Calculated properties

ScAm<sub>2</sub>NbO<sub>7</sub> (Imma) by r2SCAN shifted to the HSE06 gap -> refractive index at 589 nm (along a) 2.37, refractive index at 589 nm (along b) 2.24, refractive index at 589 nm (along c) 2.31
K<sub>3</sub>Bi<sub>2</sub>(PO<sub>4</sub>)<sub>3</sub> (C2/c) by r2SCAN shifted to the HSE06 gap with spin–orbit coupling -> refractive index at 589 nm (at 44° from a) 1.84, refractive index at 589 nm (at 19° from c) 1.86, refractive index at 589 nm (along b) 1.86
MnHBr<sub>4</sub> (P-1) by r2SCAN+U+rVV10 shifted to the HSE06 gap -> refractive index at 589 nm (at 31° from c) 1.76, refractive index at 589 nm (at 32° from a) 2.30, refractive index at 589 nm (at 32° from b) 2.68
VHCl4 (C2/c) by r2SCAN+U+rVV10 shifted to the HSE06 gap -> refractive index at 589 nm (along b) 1.85, refractive index at 589 nm (at 18° from c) 1.85, refractive index at 589 nm (at 15° from a) 1.95
Rb<sub>6</sub>MoP<sub>4</sub> (P6<sub>3</sub>mc) by r2SCAN+rVV10 shifted to the HSE06 gap -> refractive index at 589 nm (across c) 3.67, refractive index at 589 nm (along c) 3.33
AcBiCr2O6 (R3) by r2SCAN+U shifted to the HSE06 gap -> refractive index at 589 nm (across c) 2.43, refractive index at 589 nm (along c) 2.38
Sr<sub>3</sub>Mg<sub>2</sub>Cu<sub>2</sub>As<sub>4</sub> (P-3m1) by r2SCAN shifted to the HSE06 gap -> refractive index at 589 nm (across c) 3.60, refractive index at 589 nm (along c) 3.30
La2ScTaO7 (Imma) by r2SCAN shifted to the HSE06 gap -> refractive index at 589 nm (along a) 2.11, refractive index at 589 nm (along b) 2.07, refractive index at 589 nm (along c) 2.10
Li2TiSiO5 (P4/nmm) by r2SCAN shifted to the HSE06 gap -> refractive index at 589 nm (across c) 1.80, refractive index at 589 nm (along c) 1.89
TlTmIn<sub>2</sub>Cl<sub>6</sub> (R-3) by r2SCAN+rVV10 shifted to the HSE06 gap -> refractive index at 589 nm (across c) 2.03, refractive index at 589 nm (along c) 2.07
KNaSnF<sub>6</sub> (P312) by r2SCAN shifted to the HSE06 gap -> refractive index at 589 nm (across c) 1.36, refractive index at 589 nm (along c) 1.35
RbAgRuF6 (P312) by r2SCAN shifted to the HSE06 gap -> refractive index at 589 nm (across c) 1.64, refractive index at 589 nm (along c) 1.52
AgAsS<sub>2</sub> (C2/c) by r2SCAN shifted to the HSE06 gap -> refractive index at 589 nm (along b) 2.93, refractive index at 589 nm (along a) 3.01, refractive index at 589 nm (perpendicular to the ab plane) 3.12; vs experiment: AgAsS2 (trechmannite, R-3): refractive index 2.6 (single crystal, at 589 nm, in the basal plane)
RbLiCN2 (P2/c) by r2SCAN shifted to the HSE06 gap -> refractive index at 589 nm (along c) 1.60, refractive index at 589 nm (perpendicular to the bc plane) 1.87, refractive index at 589 nm (along b) 1.91
alpha-Bi2O2(SeO3) (Aem2) by r2SCAN+rVV10 shifted to the HSE06 gap -> refractive index at 589 nm (along a) 2.22, refractive index at 589 nm (along b) 2.23, refractive index at 589 nm (along c) 2.29
Ca2ScAlSe5 (Cmc2_1) by r2SCAN shifted to the HSE06 gap -> refractive index at 589 nm (along a) 2.68, refractive index at 589 nm (along b) 2.63, refractive index at 589 nm (along c) 2.65
PuHIBr (R3m) by r2SCAN+rVV10 shifted to the HSE06 gap -> refractive index at 589 nm (across c) 2.20, refractive index at 589 nm (along c) 2.11
NpHO (R-3m) by r2SCAN shifted to the HSE06 gap -> refractive index at 589 nm (across c) 3.72, refractive index at 589 nm (along c) 4.02
KLiPbF<sub>6</sub> (P-31c) by r2SCAN shifted to the HSE06 gap -> refractive index at 589 nm (across c) 1.48, refractive index at 589 nm (along c) 1.45
YGeF7 (P21/c) by r2SCAN shifted to the HSE06 gap -> refractive index at 589 nm (perpendicular to the ab plane) 1.46, refractive index at 589 nm (along b) 1.46, refractive index at 589 nm (along a) 1.47
CaMgSnO<sub>4</sub> (Imma) by r2SCAN shifted to the HSE06 gap -> refractive index at 589 nm (along a) 1.79, refractive index at 589 nm (along b) 1.85, refractive index at 589 nm (along c) 1.84
RbPrSiTe<sub>4</sub> (P2<sub>1</sub>/m) by r2SCAN+rVV10 shifted to the HSE06 gap -> refractive index at 589 nm (at 31° from c) 2.75, refractive index at 589 nm (at 13° from a) 3.07, refractive index at 589 nm (along b) 3.10
RbAgPuCl<sub>5</sub> (C2/c) by r2SCAN+rVV10 shifted to the HSE06 gap -> refractive index at 589 nm (at 18° from a) 1.70, refractive index at 589 nm (at 37° from c) 1.71, refractive index at 589 nm (along b) 1.72
BiIn<sub>2</sub>Se<sub>4</sub> (I4/m) by r2SCAN+rVV10 shifted to the HSE06 gap -> refractive index at 589 nm (across c) 3.49, refractive index at 589 nm (along c) 2.83
Li<sub>2</sub>CaSiO<sub>4</sub> (I-42m) by r2SCAN shifted to the HSE06 gap -> refractive index at 589 nm (across c) 1.68, refractive index at 589 nm (along c) 1.70
Na<sub>4</sub>Ni<sub>3</sub>MnO<sub>8</sub> (C2/m) by r2SCAN+U shifted to the HSE06 gap -> refractive index at 589 nm (perpendicular to the ab plane) 2.26, refractive index at 589 nm (along a) 2.74, refractive index at 589 nm (along b) 2.93
YMn2S4 (P-1) by r2SCAN shifted to the HSE06 gap -> refractive index at 589 nm (at 37° from b) 2.59, refractive index at 589 nm (at 34° from a) 2.84, refractive index at 589 nm (at 52° from c) 3.01
LaZn3As3 (P63/mmc) by r2SCAN shifted to the HSE06 gap -> refractive index at 589 nm (across c) 4.32, refractive index at 589 nm (along c) 4.81
NaH<sub>2</sub>PO<sub>4</sub> (P2<sub>1</sub>/c) by r2SCAN shifted to the HSE06 gap -> refractive index at 589 nm (at 7° from c) 1.51, refractive index at 589 nm (nearly perpendicular to the bc plane) 1.52, refractive index at 589 nm (along b) 1.53; vs experiment: refractive index 1.507 (at 589 nm, middle principal value)
Rb<sub>2</sub>NiPd<sub>2</sub>O<sub>6</sub> (C2/m) by r2SCAN+U shifted to the HSE06 gap -> refractive index at 589 nm (perpendicular to the ab plane) 2.18, refractive index at 589 nm (along a) 2.62, refractive index at 589 nm (along b) 2.63
SrAgScS3 (P21/m) by r2SCAN shifted to the HSE06 gap -> refractive index at 589 nm (at 34° from a) 2.65, refractive index at 589 nm (along b) 2.73, refractive index at 589 nm (at 50° from c) 2.76
NaNF (P2<sub>1</sub>/c) by r2SCAN shifted to the HSE06 gap -> refractive index at 589 nm (at 11° from c) 1.31, refractive index at 589 nm (along b) 1.33, refractive index at 589 nm (at 17° from a) 1.44